compound; symmetry; system; functional; remark; formation energy for EF in the middle of the band gap [eV]
Sr6TiO8; Fm-3m, cubic; Cl substituting for O (Cl_{O}), site 24e at 0.2 0 0, in the growth that favours it most; r2SCAN with HSE06 band edges; further charges may be stable; -1.38
CuNb3O8; P2_1/c, monoclinic; C substituting for O (C_{O}), site 4e at 0.35 0.6 0.54, in the growth that favours it most; r2SCAN with HSE06 band edges; further charges may be stable; 5.84
TiSn3O8; Immm, orthorhombic; Al substituting for Sn (Al_{Sn}), site 2b at 0 0.5 0.5, in the growth that favours it most; r2SCAN with HSE06 band edges; -; 0.90
Ba3MgNb2O9; P-3m1; Tb on Ba's site, site 1a at 0 0 0, in the growth that favours it most; r2SCAN with HSE06 band edges; further charges may be stable; -0.26